{"formula": "SrMnP", "sg": "P4/nmm, No. 129", "case": "at p = 4.5 GPa", "xc": "r2SCAN meta-GGA", "remark": "doubtful", "elastic constant C44 [GPa]": 29.73, "Poisson's ratio (Hill average)": 0.244, "longitudinal speed of sound in a polycrystal [km/s]": 4.892, "transverse speed of sound in a polycrystal [km/s]": 2.848, "elastic Debye temperature [K]": 344.1}
{"formula": "GeSc₂S₂Te₂", "sg": "Imm2, No. 44", "case": "+0.75% uniaxial strain parallel to [010]", "xc": "r2SCAN meta-GGA", "volume [Å³/atom]": 25}
{"formula": "Y₂Au₂ZnHg₂", "sg": "P1, No. 1", "xc": "BEEF-vdW", "remark": "doubtful: a label or description may not fit the structure that was computed", "density of states within about 0.4 eV of the Fermi level [states/eV per atom]": 0.524}
{"formula": "Hf₄Al₃", "sg": "P6/mmm, No. 191", "case": "under biaxial strain of +4.5% in the (0001) plane", "xc": "DFT (PBEsol)", "density of states within about 0.2 eV of the Fermi level [states/eV per atom]": 0.448, "energy relative to the unstrained cell [meV/atom]": 59.46, "mean in-plane stress, positive in tension [GPa]": 10.59}
{"formula": "MgCdS₂", "sg": "P3m1, No. 156", "xc": "DFT (PBEsol)", "hole mass (harmonic mean over directions) [m_e]": 0.508}
{"formula": "CrO₂Cl₂", "sg": "P2₁, No. 4", "case": "at p = 0.5 GPa", "xc": "HSE06+D3", "volume [Å³/atom]": 22}
{"formula": "ScNi₂Si₃", "sg": "I4/mmm, No. 139", "case": "+1% uniaxial strain parallel to [100]", "xc": "N12", "density of states within about 0.4 eV of the Fermi level [states/eV per atom]": 0.484, "energy relative to the unstrained cell [meV/atom]": 0.769, "uniaxial stress, positive in tension [GPa]": 1.825}
{"formula": "GeSi₇C₂", "sg": "Imm2, No. 44", "xc": "rMS-RPBEl", "volume [Å³/atom]": 16}